Mg3Pt12Bi (P4/mmm), Ag substituting for Pt (site 3 of 5), 1 in 24 / HSE / density of states within about 0.4 eV of the Fermi level 0.483 states/eV per atom
Sr3LiIn2 (P2/m) / r²SCAN / volume 34.4 Å³ per atom
LaLu2TaO7 (Cmcm), W incorporated on the Ta sublattice (W_Ta), site fraction 1/4 / HISS / calculated gap between filled and empty levels 2.794 eV / net spin moment of the cell 1 μB / largest spin moment on one atom 0.550 μB
Ti4Pd2Si3Ge (Amm2) / GGA-PBEsol / formation energy -0.82 eV per atom